Task: estimate the DFT-HSE06 result for Li2BaO2 in P-3m1.
Answer: atomic volume 14 Å3/atom

Q: What does DFT-PBEsol give for Ta2SrBa3O9 in P63/m?
A: The computed bandgap is 4.2 eV.